CaPtAl [Pnma, #62] / r2SCAN / G-modulus 33 GPa / Young modulus 89 GPa
Fr2BeOs(CN)6 [Fm-3m, #225] / r2SCAN+rVV10 / G-modulus 16 GPa / Young modulus 45 GPa
TiV2H6 [Immm] / r2SCAN / G-modulus 58 GPa / Young modulus 151 GPa
alpha-elemental tantalum / PBE / G-modulus 65 GPa / Young modulus 175 GPa [expt.: shear modulus = 69.2 GPa (bcc), Young's modulus = 189 GPa (bcc)]
Ti3Cu2P4 [P-3m1, #164] / r2SCAN / G-modulus 79 GPa / Young modulus 200 GPa
WCoSi [Cmcm, #63] / r2SCAN / G-modulus 186 GPa / Young modulus 464 GPa
ZrPtGe [Pnma, #62] / PBE / G-modulus 82 GPa / Young modulus 211 GPa
CeB2C [R-3m] / PBE / G-modulus 116.2 GPa / Young modulus 281 GPa
TaRe2B6 [R-3m, #166], spin-paired calculation / r2SCAN / G-modulus 265 GPa / Young modulus 627 GPa
K2MgB3P5 [P21, #4] / r2SCAN+rVV10 / G-modulus 33.1 GPa / Young modulus 82.8 GPa
Cu3ScAl4O12 [Im-3, #204] / r2SCAN / G-modulus 151 GPa / Young modulus 374 GPa
MgB2C2 [Pbcn, #60] / PBE / G-modulus 102 GPa / Young modulus 250 GPa
Li2(N3)Br [Ibam, #72] / PBE / G-modulus 8.6 GPa / Young modulus 23 GPa
Sc2Cr4Al3C3 [C2/m, #12], spin-paired calculation / r2SCAN / G-modulus 110 GPa / Young modulus 270 GPa
BaPtP [P-6m2, #187] / r2SCAN / G-modulus 35 GPa / Young modulus 92 GPa
Li3Mg2Hf2B2 [P-6m2, #187] / r2SCAN / G-modulus 29 GPa / Young modulus 71 GPa
Hf3ZrO8 [Pm] / r2SCAN / G-modulus 103 GPa / Young modulus 272 GPa
DyPtCuGe2 [I-4m2] / PBE / G-modulus 39 GPa / Young modulus 105 GPa
Ce2CoNi3 [R-3m, #166] / PBE / G-modulus 41.8 GPa / Young modulus 113 GPa
barium triselenide [P-421m, #113] / r2SCAN / G-modulus 20 GPa / Young modulus 51 GPa
CoSnSb [Pmn21, #31] / r2SCAN / G-modulus 46 GPa / Young modulus 119 GPa
Re2OsC [P-3m1, #164] / r2SCAN / G-modulus 245 GPa / Young modulus 613 GPa
SnOsSe [Pmn21], no spin / r2SCAN / G-modulus 93 GPa / Young modulus 227 GPa
C14 HfOs2 / PBE / G-modulus 93.5 GPa / Young modulus 252 GPa